{"formula": "SrSc2FeO6 (strontium scandium iron oxide)", "sg": "R-3", "xc": "r2SCAN+rVV10", "density of states within about 0.4 eV of the Fermi energy [states/eV per atom]": 0.276, "spin polarization near the Fermi level [%]": 99.63, "maximum spin magnetic moment on a single atom [μB]": 3.411}